thallium hafnium molybdenum oxide Tl8HfMo6O24 (C2/m)
functional: r2SCAN meta-GGA
computed least direct gap with spin-orbit coupling: 3.56 eV